{"compound": "Ca2CoPtN", "space_group": "P4/mmm", "system": "neutral Co-on-Pt antisite, 30-atom cell", "method": "HSE", "remark": "doubtful", "total magnetic moment per cell [Bohr magnetons]": 1.685, "maximum spin magnetic moment on a single atom [Bohr magnetons]": 1.930}
{"compound": "NaAg2TlSe2", "space_group": "P-3m1", "system": "(11-20) surface, 11.1 Å film", "method": "GGA-PBEsol", "E_vac − E_VBM [eV]": 4.53}